Calculated properties

Within ωB97M-V without VV10//ωB97X-D3(BJ), gaseous PMe2(NiPr2) (name: (diisopropylamino)dimethylphosphine) is found to have a permanent dipole moment (PDM) of 1.35 D.

Within HSE06 on r2SCAN geometries, an O atom (bonded to 2 Ga and 2 Zn; 2.75 Å from the defect) at an O vacancy holding one H (charge -1; as H on metal; the missing O was bonded to 1 In, 2 Ga and 1 Zn; nearest metals Zn at 2.1 Å, In at 2.2 Å, Ga at 2.2 Å, Ga at 2.8 Å and Zn at 3.1 Å) in a-InGaZnO (In:Ga:Zn = 1:4:1) (remark: such values missed their lab check; a learned potential made the glass; it may ionize in a larger cell; metals trap two of the electrons, and in HSE06 such forms are almost never as stable as charge +1) is found to have a C_Q(¹⁷O) of 4.01 MHz.

Within PBEsol, cubic nickel (Ni) (Fm-3m, cubic) (under uniaxial tension along [100], all other stress components relaxed) is found to have a total magnetic moment of the 1-atom cell at a tensile strain of 0% of 0.62 Bohr magnetons, a total magnetic moment of the 1-atom cell at a tensile strain of 1% of 0.62 Bohr magnetons, a total magnetic moment of the 1-atom cell at a tensile strain of 2.5% of 0.62 Bohr magnetons, a total magnetic moment of the 1-atom cell at a tensile strain of 5% of 0.63 Bohr magnetons, a total magnetic moment of the 1-atom cell at a tensile strain of 7.5% of 0.63 Bohr magnetons and a total magnetic moment of the 1-atom cell at a tensile strain of 10% of 0.63 Bohr magnetons.

An Al atom (bonded to 4 O at 1.75 to 1.84 Å; 3.0 Å from the defect's centre; 5.4 Å into the amorphous Al2O3 from the interface) at an O vacancy (charge +2; 5.2 Å into the amorphous Al2O3 from the interface) in a stack of amorphous Al2O3/amorphous SiO2 heterostructure was studied in HSE06 ΔSCF (remark: atoms' shifts narrowly missed their lab check; one small model of the interface; includes a wider rearrangement of the stack; the frozen core made Al's shifts 12% off in test molecules), where its ΔEB(Al 2p) relative to the same atom in the defect-free system equals 0.35 eV.

Within rev-vdW-DF2, the reaction Ru(chd)(CO)3* → Ru(cyclo[CH2CHCHCHCHCH])(CO)3* + H* on Al-terminated RuAl(100) precovered with 14.9 Al per nm² (1.61 nm² cell, chd: 1,3-cyclohexadiene) (remark: this method missed its lab check on clean surfaces' barriers; the layer is metastable) is found to have a transition-state energy relative to the gas-phase reactant of 0.62 eV.

The Mg-Zn pair (Mg_Ga–Zn_Ga) in β-gallia (C2/m, monoclinic) (charge 0, spin 1, on the Ga site with 4 O at a mean 1.84 Å and the Ga site with 6 O at a mean 2.00 Å, about C1 symmetry, nucleus: Mg with 6 O at 2.01 to 2.13 Å, part of the defect, 2.07 Å from the atom with the most spin) was studied in DD-PBE0 on HSE06 geometries (remark: the ground state is unsure), where its CQ(²⁵Mg) equals -4.44 MHz and its net unpaired spin inside the atomic Voronoi polyhedron equals -0.004 electrons.

Within rev-vdW-DF2//r2SCAN+rVV10, ZnEt2 adsorbed on GaN(0001), with three F for every four top Ga atoms (intact molecule, surface coverage 0.95 nm^-2) (remark: not checked against measurements; the slab has an unscreened polarization field; at best metastable, as a reacted form is lower in r2SCAN+rVV10; a bond of the surface opens) is found to have an adsorption energy (negative if bound) of -1.74 eV.

The reaction Br(g) → Br(surface) on GaAs(110) surface carrying 8.9 adsorbed bromine atoms per nm², with no adsorbates beforehand (cell area 1.35 nm²) was studied in rev-vdW-DF2//r2SCAN+rVV10 (remark: r2SCAN+rVV10 missed its lab check on metals; a rebuilt layer, which a real surface needn't reach), where its average ΔE of reaction over the coverage range from zero to the present coverage equals -2.63 eV.